Simulation summary

[HSE06@PBE] (11-20)-oriented CdMgSTe surface [P3m1], 8.6 Å film: ionization energy = 6.34 eV
[PBE+D3(BJ)] BiVS2Se2 [Pm] (remark: doubtful): near-Fermi-level density of states (DOS, window half-width ≈ 0.2 eV) = 0.217 states/eV per atom
[DFT-PBEsol] CuIn2O4 [I41/amd], Ge substituting for In, 1 in 8: near-Fermi-level density of states (DOS, window half-width ≈ 0.4 eV) = 0.498 states/eV per atom, spin polarization near the Fermi level = -68.93 %, M_tot per cell = 3 μ_B, highest spin magnetic moment among all atomic sites = 0.506 μ_B
[PET-OMat-S (machine-learned potential)] (001)-oriented Si surface, 9.6 Å film, hydrogen-capped: surface energy γ relative to the bulk crystal and gas-phase H2 = 0.385 J/m^2